Calculated properties

At the DFT (PBE) level, FeRh$_{8}$ in P$\bar{3}$m1 shows a density of 11.70 g/cm³, an energy above competing phases of 24 meV/atom, a cohesive energy of 5.64 eV/atom and a states at Fermi level of 1.33 per eV per atom. According to r2SCAN meta-GGA, CaLuAlO4 in P4/nmm has a density of 6.58 g/cm³, an energy above competing phases of 33 meV/atom and a cohesive energy of 6.52 eV/atom. According to rev-vdW-DF2, LiPbF$_{3}$ in R$\bar{3}$ has a density of 6.46 g/cm³. According to r2SCAN meta-GGA, BaCa$_{2}$BN$_{3}$ in P4/mmm has a density of 3.65 g/cm³, an energy above competing phases of 172 meV/atom, a cohesive energy of 4.83 eV/atom and a states at Fermi level of 0.06 per eV per atom. According to r2SCAN+rVV10, CoCl2 in Pbca has a density of 4.16 g/cm³ and a cohesive energy of 3.29 eV/atom. Experimentally, CoCl2 (R-3m) has a cohesive energy of 3.42 eV per atom (heats of formation). Experimentally, CoCl2 (hexagonal, R-3m) has a density of 3.36 g/cm³ (298 K). According to r2SCAN+rVV10, BaSb$_{2}$O$_{4}$ in P$\bar{1}$ has a density of 6.01 g/cm³ and a cohesive energy of 4.72 eV/atom. According to r2SCAN meta-GGA, Na$_{2}$RaSiO$_{4}$ in I$\bar{4}$2m has a density of 5.16 g/cm³, an energy above competing phases of 31 meV/atom and a cohesive energy of 5.09 eV/atom. At the r2SCAN+U level, CuCrF6 in P-31c shows a density of 4.48 g/cm³ and an energy above competing phases of 19 meV/atom. According to DFT-LDA, Na2H(BH4) in Pmc21 has a density of 1.23 g/cm³. At the r2SCAN meta-GGA level, Na2Cu(OH)4 in P21/c, monoclinic shows a density of 2.82 g/cm³, an energy above competing phases of 25 meV/atom and a cohesive energy of 3.64 eV/atom. According to r2SCAN meta-GGA, BaSr$_{2}$RhO$_{5}$ in Immm has a density of 6.06 g/cm³, an energy above competing phases of -1 meV/atom and a cohesive energy of 5.19 eV/atom. At the r2SCAN+U level, GaAsO$_{4}$ (gallium(III) arsenate) in Imma (no spin) shows a density of 5.56 g/cm³. As measured, GaAsO4 (hexagonal, P3121) has a density of 4.2 g/cm³ (calculated from X-ray cell).